Simulation summary

As vacancy in the interfacial region between HfO₂ and the Ga-terminated GaAs(001) substrate, 4.7 Å into the GaAs from interface 1, the upper cation-terminated (001) face of GaAs against HfO2, at a site bonded to 4 Ga by HISS (remark: one site in one model; a metastable level in HSE06; the same calculation in HSE06 missed its lab check) -> transition level above valence band of GaAs (+3/+2) 0.15 eV, transition level above valence band of GaAs (+1/0) 0.96 eV
interstitial H near the interface of Al2O3 on As-terminated GaAs(001), 1.0 Å into the GaAs from interface 2, the lower As-terminated (001) face of GaAs against Al2O3, bonded to 1 As at charge +1, bonded to 1 As at charge -1 by HSE06 hybrid DFT (remark: one site in one model; this method missed its lab check) -> transition level above valence band of GaAs (+1/-1) 1.00 eV, transition level below conduction band of GaAs (+1/-1) 0.25 eV, transition level above valence band of amorphous Al2O3 (+1/-1) 4.65 eV, transition level below conduction band of amorphous Al2O3 (+1/-1) 0.79 eV